First-principles data

RhPdNi2Sn2 (P4mm)
functional: PET-OMat-S (machine-learned potential)
lowest optical phonon at the zone centre (negative if imaginary): 58.84 cm⁻¹

SnGeTe<sub>3</sub> (P-31m)
functional: optB88-vdW
density of states within about 0.2 eV of the Fermi level: 0.448 states/eV per atom